With DFT-r2SCAN, we obtain for copper phosphide (Cu5P) (Cmmm) a number of 3d electrons per copper atom in filled states of 9.7, a barycentre of the filled part of the Cu 3d band referenced to the Fermi energy of -3.18 eV, a number of 3p electrons per phosphorus atom in filled states of 4.1 and a barycentre of the filled part of the P 3p band referenced to the Fermi energy of -4.76 eV.

Calculations on C12H9ClMnN8 (P-1) with r2SCAN+rVV10 yield a K0 of 12 GPa.

Calculations on Na3P (P63cm) with DFT-r2SCAN yield a mean Na Bader volume of 11.4 Å³ and a mean P Bader volume of 58.3 Å³.

With DFT-r2SCAN, we obtain for cubic Sc3In (remark: metallic, and in good metals electrons carry most of the heat) an electronic contribution to the thermal conductivity (WF law, PBEsol, 300 K) of 18 W/mK, a B/G of 1.51, a longitudinal wave velocity of 5.26 km/s, a vt of 3.12 km/s, a mean sound velocity vm of 3.46 km/s, a TD of 361 K and a minimum lattice thermal conductivity of 0.79 W/mK. Experimentally, Sc3In (P63/mmc) has a Debye temperature of 343 K (from elastic constants, sound velocity).

Calculations on intermetallic Sc5Ga4Al (P4/mmm) with DFT-r2SCAN yield a Re εr at 633 nm wavelength of -1.7 and an imaginary part of the relative permittivity at 633 nm of 28.

With r2SCAN+rVV10, we obtain for V2O4(SO4) (Pnma) a density of states effective mass for electrons of 2.8 m₀, a conduction-band effective DOS at 300 K of 1.2e+20 cm^-3, an energy separation between the two lowest conduction bands of 0.00 eV, an effective mass of holes of 5.2 m₀, a hole density-of-states effective mass of 4.7 m₀ and a NV (300 K) of 2.6e+20 cm^-3.

Calculations on HgPdP2O7 (C2/c) with DFT-r2SCAN yield an electric field gradient Vzz at P of 5.45 ×10²¹ V/m² and a P quadrupolar asymmetry parameter ηQ of 0.09.

With DFT-r2SCAN, we obtain for intermetallic Mg5Au3 (I4/mcm) a shortest Mg–Au distance of 2.72 Å.

Calculations on C20H40Cl2CoN8O6 (P-1) with r2SCAN+rVV10 yield a magnetic moment on the cobalt atom of 2.60 μB.

With DFT-r2SCAN, we obtain for SrPdP2O7 (Imma) a density of states effective mass for electrons of 7.3 m₀, a conduction-band effective DOS at 300 K of 4.9e+20 cm^-3, an energy separation between the two lowest conduction bands of 0.18 eV, an effective mass of holes of 0.99 m₀, a hole density-of-states effective mass of 6.0 m₀ and a NV (300 K) of 3.7e+20 cm^-3.

With DFT-r2SCAN, we obtain for ThCuAsO (P4/nmm) a shortest Th–O distance of 2.40 Å and a shortest Cu–As distance of 2.48 Å.

Calculations on lanthanum yttrium scandium sulfide (La4Y3ScS8) (R-3m) with DFT-r2SCAN yield a N_5d(EF) of La in states/(eV·La atom) of 0.80, a N_4f(EF) of La in states/(eV·La atom) of 0.21, a N_4d(EF) of Y in states/(eV·Y atom) of 0.55, a N_3d(EF) of Sc in states/(eV·Sc atom) of 0.91 and a N_3p(EF) of S in states/(eV·S atom) of 0.070.